bare Ru(0001), bis(cyclopentadienyl)cobalt adsorbed on a full inhibitor layer of bis(dimethylamino)dimethylsilane (bound by SiMe2(NMe2)2 → SiC6H17N2* + ½ H2; 1.9 per nm²), less one molecule per cell,, 1.57 nm² cell / rev-vdW-DF2//r²SCAN+rVV10 (remark: not checked against measurements) / molecular adsorption energy (negative if bound): -1.10 eV